Task: estimate the DFT-PBEsol result for cubic KBaSb2O6 in Fm-3m.
Answer: resistivity ρ at 300 K 45.5 μΩ cm